Simulation summary

a substrate-free HfO2 film 6 cation layers thick, cut parallel to the (001) plane of the monoclinic P21/c crystal (2×1 cell, bare, doped with 2 Al for Hf and 1 O vacancy per 53 Å² cell, dopants in the second cation layer) was studied in LDA on r²SCAN+rVV10 geometries (remark: not checked against measurements), where its solution energy (taking up corundum and giving off monoclinic HfO2) equals 1.153 eV per Al and its change on doping in the vacuum-level step (face near the dopants minus far face) equals -0.09 eV.
a freestanding ZrO2 membrane with (100) faces and 6 cation layers, derived from the polar oIII polymorph (Pca2_1) (polar axis c, 1×2 cell, bare, doped with 1 Al for Zr and 1 interstitial H per 51 Å² cell, dopants in the outermost cation layer) was studied in r²SCAN+rVV10 (remark: not checked against measurements; the doped film is only metastable), where its solution energy (taking up corundum and H2O and giving off monoclinic ZrO2) equals -1.042 eV per Al and its change on doping in the vacuum-level step (face near the dopants minus far face) equals -0.01 eV.